First-principles data

We ran r2SCAN+rVV10 on Ag5S4Ti (#2) and found that its atomic volume is 18.8 Å³/atom.
Experiment gives FeGaO3 (Pna21) a density of 5.53 g/cm³ (orthorhombic, single crystal, X-ray density, Ga(2-x)Fe(x)O3 with x near 1, X-ray diffraction). We ran r2SCAN+U on orthorhombic gallium iron oxide (#33) and found that its crystallographic density D_x is 5.51 g/cm^3 and its energy relative to competing phases is 10 meV/atom.
We ran DFT (r2SCAN) on TbMgPb (I4/mmm) and found that its formation energy per atom is -0.58 eV per atom.
When Ca10(PO4)6S (P-3) is calculated with DFT (r2SCAN), the total magnetic moment per atom is 0.00 μB per atom.
When MgS4ScV (#91) is calculated with r2SCAN+rVV10, the atomic volume is 20.2 Å³/atom.
When AsFeSe2Ti (#11) is calculated with r2SCAN+rVV10, the largest atom-resolved magnetic moment is 2.86 μ_B, the saturation magnetisation μ_0M_s is 0.00 T, the abs(P(E_F)) is 0.00 % and the energy of the lowest non-ferromagnetic order relative to the ferromagnetic state is -59 meV per magnetic atom.
When K3MnO3 (#14) is calculated with hybrid DFT (HSE06), the computed band-gap energy is 3.12 eV.
When Sc6Si (P-1) is calculated with DFT (r2SCAN), the atomic volume is 22.9 Å³/atom.